Simulation summary

Formula  Symmetry  Case  Method  Remark  Result
CoIn2  Fddd  (010) surface, 9.4 Å film  HSE06  doubtful  work function 3.89 eV
MoHf2Si2  P4/mbm  -  PBEsol  -  bulk modulus B 187 GPa
Sn2S3Te  C2/m  -  rVV10  doubtful: it relaxed to a cell whose proportions differ from the given one's by over 8%  volume 26.1 Å^3/atom
PtGeSb(001)  P21/c  5.8 Å film  PET-OMat-S (machine-learned potential)  -  surface energy γ 0.60 J/m2